{"formula": "intermetallic Mg5TiIr6", "sg": "Immm", "case": "(001) face, 19.5 Å slab", "xc": "DFT (PBEsol)", "surface energy [J/m2]": 1.84}
{"formula": "ordered Hf0.5Ti1.5Cu", "sg": "P4mm", "case": "neutral Cu vacancy (V_Cu) (13-fold site), 24-site supercell", "xc": "DFT (r2SCAN)", "density of states within about 0.4 eV of the Fermi level [states/eV per atom]": 0.701}
{"formula": "intermetallic AuIn2", "sg": "Fm-3m", "case": "substitutional Bi impurity at the In site (Bi_In), 1 of 16 replaced", "xc": "hybrid DFT (HSE06)", "density of states within about 0.4 eV of the Fermi level [states/eV per atom]": 0.306}
{"formula": "SnSSe", "sg": "P2/m", "case": "sheet, 1 layer", "xc": "HSE06+D3", "calculated smallest direct gap [eV]": 1.857}
{"formula": "Hf4MoGe3", "sg": "I4/mcm", "case": "(101) surface, 4.7 Å film", "xc": "DFT (r2SCAN)", "surface energy [J/m2]": 1.83}
{"formula": "AlTa2C MAX phase", "sg": "P63/mmc", "case": "substitutional Pb impurity at the Al site (Pb_Al), 1 of 8 replaced", "xc": "DFT (r2SCAN)", "lattice constant a [Å]": 3.094, "lattice constant c [Å]": 13.99, "mean distance from the doped site to its 12 nearest neighbours [Å]": 3.008, "change in volume per atom [%]": 1.542}
{"formula": "PdCrO4 (palladium chromium oxide)", "sg": "I41md", "xc": "PBEsol+DMFT", "largest lasting moment of a d shell in the paramagnet [μB]": 1.915, "largest instantaneous moment of a d shell [μB]": 2.350}
{"formula": "Pb3O4 (lead oxide)", "sg": "P42/mbc", "case": "substitutional Zr impurity at the Pb site (Zr_Pb) (6-fold site), 1 of 12 replaced", "xc": "DFT (LDA)", "remark": "doubtful: it includes the strain energy of another functional's geometry", "substitution energy [eV]": -7.66}